Calculated properties

Formula & Symmetry & System & Functional & Remark & Result \\
\hline
attack of H$_{3}$PO$_{4}$(aq) that breaks the Si–N bond of SiF$_{3}$-NHSiH$_{3}$ (a cluster representing silicon nitride) & - & microsolvated by 3 extra waters, 1 mol/L etchant, associative route & r2SCAN-D4/SMD//B3LYP-D4 & this method missed its lab check; ωB97M-V's Si-N barriers are far below those from measured etch rates & ΔG‡(25 °C, largest rise from reactants or any earlier minimum) 38.8 kJ mol⁻¹; per-bond log10 TST rate (rate in s⁻¹) for 1 M etchant at T = 25 °C 6.0 \\
amorphous SiO$_{2}$ surface bearing 1.4 free OH groups per square nanometer & - & etch step (*O)3Si(OH) + HF(g) → (*O)2SiF(OH) + *OH (HF breaking the Si-O back bond, with a neighbouring group of the surface as the proton's relay), surface Si with pre-reaction bonds to O of 1.62, 1.63, 1.65 and 1.66 Å, of which the 1.63 Å one breaks, lateral cell area 1.45 nm² & HSE06-D3(BJ)//r2SCAN+rVV10 & one patch of a glass that a learned potential made; one site of one small amorphous model; other bonds change too; the surface is metastable, as it has a lower form & calculated E$_{g}$ of the thin slab with adsorbed products, surface states included 6.76 eV \\
fluorinated β-Ga2O3(010), with 2.9 terminal F and 8.7 bridging F per nm² & - & surface F atom (bonded to 2 Ga; 0.2 Å below the surface's top heavy atom; one of 4 alike) & PBEsol ΔSCF on r2SCAN+rVV10 geometries & its lab check passed, but had no case like this; the surface is metastable, as it has a lower form & E$_{B}$(F 1s) (E$_{vac}$ = 0, calibrated to one experimental line) 692.16 eV \\
the reaction PF* → F* + P* on Rh(111) & - & - & harmonic transition-state theory on RPBE//rev-vdW-DF2 & - & log10 of the forward rate constant in s⁻¹ at 200 °C 1.8; log10 of the forward rate constant in s⁻¹ at 300 °C 3.7; log10 of the forward rate constant in s⁻¹ at 400 °C 5.1; log10 of the reverse reaction rate per site in s⁻¹ at unit coverages and 300 °C 9.3 \\
amorphous InGaZnO4 of low density (5.24 g/cm³) & - & O atom (bonded to 2 In and 1 Zn at 1.96 to 2.12 Å), defect-free, quenched sample 1 & HSE06 on r2SCAN geometries & such values missed their lab check; a learned potential made the glass & ¹⁷O quadrupole coupling C_Q (eQV_zz/h) 5.14 MHz \\
dissociative attachment process e + Si$_{3}$H$_{8}$ → H⁻ + SiH(SiH$_{3}$)$_{2}$ in the gas phase & - & - & r2SCAN-D4//ωB97X-D3(BJ) & not checked against measurements & thermodynamic threshold (T = 0 K) 2.80 eV \\
bare Cu(111) & - & C atom (bonded to 3 H and C) of intact adsorbed BuOH, coverage 1.14 per nm² & r2SCAN+rVV10 & - & distance from C to its nearest bonded H neighbour 1.09 Å; d$_{max}$(C–H) 1.10 Å; bond length d(C-C) 1.52 Å; height above the topmost non-hydrogen atom of the adsorbate-free surface 3.5 Å \\
Si$_{0.5}$Ge$_{0.5}$(100)-(2×1) slab with every dimer atom bonded to a single Cl & - & etch step (*Si)SiCl3 + *Ge-Cl → *Si-*Ge + SiCl4(g) (SiCl4 leaving, with a neighbour's Cl; once the site has reacted with 2 Cl2), surface area of 1.22 nm² per cell & HSE06-D3(BJ)//r2SCAN+rVV10 & r2SCAN+rVV10 missed its lab check on barriers; includes the strain of a crowded layer; one random arrangement of the alloy & E$_{act}$ 0.53 eV \\
interstitial molecular H$_{2}$ in amorphous In-Ga-Zn-O with In:Ga:Zn of 3:1:2 & - & E$_{F}$ at the CBM, relative to H$_{2}$ gas & HSE06 (relaxed in HSE06) & a learned potential made the glass; not checked against measurements & std. dev. of E$_{form}$ among sites neighboring voids where H$_{2}$ does not dissociate (charge 0) 0.17 eV \\
bare Ru(0001) slab & - & reaction Ru(dmpd)2 → C14H21Ru* + H* (by C-H scission; Ru(dmpd)2 = bis(2,4-dimethylpentadienyl)ruthenium) at a full inhibitor layer of acetic acid (bound by AcOH → C2H3O2* + ½ H2; 7.6 per nm²), A = 1.57 nm², P = 10 Pa & transition-state theory on r2SCAN+rVV10 & not checked against measurements; from a constrained structure, not a true saddle; the final products' energy is unknown; the inhibitors move aside, over an unknown barrier; with estimated vibrations & log10 of the net rate per site in s⁻¹ at 150 °C, for this reaction in the absence of competing ones -47.3; log10 of the net rate per site in s⁻¹ at 250 °C, for this reaction in the absence of competing ones -38.8; log10 of the net rate per site in s⁻¹ at 350 °C, for this reaction in the absence of competing ones -33.0 \\
Al(C$_{2}$H$_{5}$)Br on Al-terminated γ-TiAl(110) & - & - & RPBE//rev-vdW-DF2 & the same calculation in rev-vdW-DF2 missed its lab check & formation energy ΔE$_{f}$ with respect to solid aluminum and gaseous HBr, CH$_{4}$ and H$_{2}$ -0.28 eV \\
dissociation of adsorbed HF into adsorbed F and H on Al-terminated Al$_{3}$Ta(110) & - & - & RPBE//rev-vdW-DF2 & - & activation energy from the adsorbed reactant 0.26 eV; E$_{TS}$ relative to the gas-phase reactant 0.09 eV \\
β-Si3N4(0001) with 6.0 NH2 and 6.0 NH per nm² & - & reaction N-Hf(NH2)(NMe2)2* + NH3 → N-Hf(NH2)2(NMe2)* + HNMe2 (co-reactant's ligand exchange; following N-H* + Hf(NMe2)4 → N-Hf(NMe2)3* + HNMe2 and then N-Hf(NMe2)3* + NH3 → N-Hf(NH2)(NMe2)2* + HNMe2; the grafted Hf is bonded to one NH and one NH2 of the surface), 1.50 nm² cell & transition-state theory on HSE06-D3(BJ)//r2SCAN+rVV10 & r2SCAN+rVV10 missed its lab check on barriers; the products lie above the transition state & log10 of the rate in s⁻¹ per unoccupied site for gas-phase reactant at 1 Torr crossing the barrier at 100 °C -0.1; log10 of the rate in s⁻¹ per unoccupied site for gas-phase reactant at 1 Torr crossing the barrier at 200 °C 0.4; log10 of the rate in s⁻¹ per unoccupied site for gas-phase reactant at 1 Torr crossing the barrier at 300 °C 0.7; log10 of the rate in s⁻¹ per unoccupied site for gas-phase reactant at 1 Torr crossing the barrier at 400 °C 1.0; log10 k$_{ads}$→TS (k in s⁻¹) at 100 °C 4.0; log10 k$_{ads}$→TS (k in s⁻¹) at 200 °C 5.9 \\
Al-terminated CsCl-type NiAl(100) with 7.6 O atoms per nm², deposited at random and annealed & - & average of 2 samples, 131 Å² surface supercell & r2SCAN + Boltzmann transport & this method missed its lab check on pure metals & surface diffuseness 1 − p (0 = fully specular) 0.769; thickness-normalised excess resistivity Δρ·d for one surface of a thick film 8.75 μΩ cm nm \\
3C-carborundum & #216 & $\mathrm{Mg_{C}}$ center, charge state +4, off-site Mg (interstitial–vacancy-like), free-carrier scattering neglected, defect concentration 1×10²⁰ cm⁻³ & r2SCAN + T-matrix and Boltzmann transport & this method missed its lab check on dopants that give free carriers; the defect's scattering is probably a little low; may not be converged in the phonon mesh & LTC at 300 K with the defect modelled solely by changes in interatomic force constants 187 W m-1 K-1 \\
wurtzite GaN & P63mc & Na on Ga's site, in its lowest form at each charge & HSE06 & not checked against measurements & lowest principal value of the force dipole tensor at defect charge q = 0 (positive when it dilates the crystal) 10.7 eV; P$_{2}$ (q = 0), elastic dipole tensor eigenvalue with P$_{1}$ ≤ P$_{2}$ ≤ P$_{3}$ (positive for expansion) 10.9 eV; elastic dipole tensor, max. principal value (q = 0, > 0 for expansion) 11.6 eV \\
dissociative attachment process e + ZnHF → H⁻ + ZnF in the gas phase & - & - & B2GP-PLYP-D3(BJ)//ωB97X-D3(BJ) & not checked against measurements & thermodynamic threshold (T = 0 K) 2.85 eV \\
gas-phase dissociative ionization e⁻ + InMe(SiH3) → In(SiH3)⁺ + CH3 + 2 e⁻ & - & - & ωB97M-V//ωB97X-D3(BJ) & not checked against measurements & thermodynamic threshold (T = 0 K) 8.46 eV \\
Na interstitial in a-La$_{2}$Si$_{2}$O$_{7}$ & - & q = +1, midgap Fermi level, mean over the most stable site in each supercell & r2SCAN & not checked against measurements; a learned potential made the glass & incorporation energy with respect to bulk Na -1.89 eV; solution energy referenced to the isolated Na atom -2.97 eV \\
anatase polymorph of TiO$_{2}$ with 1 Al and 1 P incorporated substitutionally at Ti sites for every 8 formula units & - & most stable of the configurations tested, unstressed, P1 space group & r2SCAN+rVV10 & not checked against measurements & ⟨Ti–X⟩ bond length 1.922 Å; shortest Ti–X bond (X = any bonded atom) 1.736 Å; effective coordination number of Ti 5.3; maximum Ti displacement from the ideal position 0.41 Å; ⟨Al–X⟩ bond length 1.881 Å; shortest Al–X bond (X = any bonded atom) 1.825 Å \\
gas-phase dissociation PGMEA → CH3OCH2CH(CH3)OCO + CH3 & - & parent molecule: 1-methoxy-2-propyl acetate & PBE0-D3(BJ)//ωB97X-D3(BJ) & not checked against measurements & dissociation energy at 0 K 3.93 eV \\
rutile TiO2 with 2 Al for Ti and 1 O vacancy in 16 formula units & - & lowest arrangement found, (100) film clamped to the lattice of RuO2, space group P1, the ideal rutile cell's axes, single domain at 0 K and fixed strain & r2SCAN+rVV10 with PBEsol's Born charges and ε∞ & this method missed its lab check; the rutile cell can't hold a distortion that may lower it; the cell is polar, so this may be a frozen ferroelectric's response; r2SCAN+rVV10 missed a lab check of how strain shifts anatase's soft mode; undoped rutile TiO2 comes out much too soft & electric-field-induced polarisation at 1 MV/cm along the softer of the two film-normal directions 6.01 μC cm⁻²; volumetric energy storage density (ESD) at 1 MV/cm across the film thickness in the softer bias polarity 2.99 J/cm³ \\
Sc-Nb co-doped m-HfO$_{2}$ (P21/c), 6.25 cat% Sc and 6.25 cat% Nb & - & zero pressure, one Hf$_{28}$Sc$_{2}$Nb$_{2}$O$_{64}$ SQS & r2SCAN+rVV10 & - & average Bader charge of Sc 2.12 e; average Bader charge of Hf 2.72 e; average Bader charge of Nb 2.88 e; average Bader charge of O -1.35 e \\
the reaction CH2OH* → CH2* + OH* on Si/Ti-terminated C54-TiSi2(131) (axes a < b < c) & - & - & harmonic transition-state theory on r2SCAN+rVV10//rev-vdW-DF2 & the same calculation in rev-vdW-DF2 missed its lab check on barriers & log10 of the forward rate constant in s⁻¹ at 200 °C 8.4; log10 of the forward rate constant in s⁻¹ at 300 °C 9.2; log10 of the forward rate constant in s⁻¹ at 400 °C 9.8; log10 of the reverse reaction rate per site in s⁻¹ at unit coverages and 300 °C -7.2 \\